rhombohedral Bi6NpO12 [R-3, rhombohedral] by r2SCAN meta-GGA → m*_DOS (electrons) 6.2 m_0, conduction-band effective DOS at 300 K 3.9e+20 cm^-3, energy separation to the next conduction band of the same spin 0.00 eV, ΔE from CBM to opposite-spin CBM 0.12 eV, effective hole mass for density of states calculations 24 m_0, effective density of states in the valence band at 300 K 2.9e+21 cm^-3
monoclinic CeCsLiSe3 [P2_1/m, monoclinic] by r2SCAN+rVV10 → m*_DOS (electrons) 26 m_0, conduction-band effective DOS at 300 K 3.3e+21 cm^-3, spacing of the two lowest CBs 0.00 eV, effective mass of holes 5.1 m_0, effective hole mass for density of states calculations 5.7 m_0, effective density of states in the valence band at 300 K 3.5e+20 cm^-3